r2SCAN+rVV10 gives the band of the symmetric C-H stretch of CH3 bonded to N (6 modes per cell) at the reacting site after the step Al-O-H* + Hf(NMe2)4 → Al-O-Hf(NMe2)3* + HNMe2 (earlier: AlMe3 monomer binds at O-H and loses Me as CH4, then H2O replaces the grafted group's Me with OH, releasing CH4 (twice)) on α-cristobalite SiO2(101) with 4.9 single silanols per nm² (1.6 nm² cell) (remark: not checked against measurements; the product may have lower forms) an IIR per cell (E ⊥ surface) of 160 km/mol.